| compound | case | method | remark | result |
|---|---|---|---|---|
| amorphous SiO2 surface with 4.1 OH nm⁻² | etch step (*O)2SiF(OH) + HF(g) + NH3(g) → (*O)SiF2(OH) + *OH + NH3(g) (HF breaking the Si-O back bond, with NH3 as the proton's relay), initial Si site coordination: 1 F at 1.59 Å + 3 O at 1.59/1.61/1.63 Å, A_cell = 1.45 nm² | rev-vdW-DF2//r²SCAN+rVV10 | not checked against measurements; one patch of a glass that a learned potential made; one site of one small amorphous model; the reference surface relaxed to a lower form; the surface is metastable, as it has a lower form | co-adsorption energy of both molecules before reaction (negative if bound) -1.52 eV; reaction energy (from the separated reactants to the separated products) -0.28 eV; reaction energy (from the separated reactants to the separated products, at the best site found) -0.68 eV; reaction energy (from the separated reactants to the adsorbed products, before desorption) -1.04 eV |
| Si(111) with a single hydrogen atom chemisorbed on each first-layer silicon atom | etch step (*Si)GeBr3 + HF(g) + H2O(g) → *SiH + GeBr3F(g) + H2O(g) (HF breaking the last Ge-Si back bond, with H2O as the proton's relay), in-plane cell area of 1.15 nm² | RPBE//r²SCAN+rVV10 | not checked against measurements | co-adsorption energy of both molecules before reaction (negative if bound) -0.31 eV; reaction energy (from the separated reactants to the separated products) -0.35 eV; reaction energy (from the separated reactants to the adsorbed products, before desorption) -0.16 eV; desorption energy of both gaseous products -0.19 eV |
| amorphous Si3N4 with NH2 and NH surface densities of 4.3 and 4.3 nm⁻² | etch step (*N)3SiF + HF(g) + H2O(g) → (*N)2SiF2 + *NH + H2O(g) (HF breaking the Si-N back bond, with H2O as the proton's relay), Si site, starting coordination 1 F (1.61 Å) + 3 N (1.74, 1.74, 1.75 Å), rupture of the 1.74 Å bond, lateral cell area 1.16 nm² | rev-vdW-DF2//r²SCAN+rVV10 | not checked against measurements; one patch of a glass that a learned potential made; one site of one small amorphous model; the surface is metastable, as it has a lower form | co-adsorption energy of both molecules before reaction (negative if bound) -1.24 eV |
| aminated monoclinic HfO2 (001), bearing 3.8 bridging NH2 per nm² and 3.8 bridging OH per nm² | etch step *Hf + *NH2 + HF(g) + NH3(g) → *Hf-F + NH3(g) + NH3(g) (HF turning NH2 into NH3, with NH3 as the proton's relay), cell area 1.06 nm² | HSE06-D3(BJ)//r²SCAN+rVV10 | not checked against measurements; the surface is metastable, as it has a lower form | co-adsorption energy of both molecules before reaction (negative if bound) -1.24 eV; reaction energy (from the separated reactants to the separated products) -0.21 eV; reaction energy (from the separated reactants to the separated products, at the best site found) -0.94 eV; reaction energy (from the separated reactants to the adsorbed products, before desorption) -1.83 eV |